Computed values

We ran optB86b-vdW on Na3OCl (space group #221) ((001)-plane biaxial strain: +1.5%) and found that its calculated energy band gap is 2.1 eV.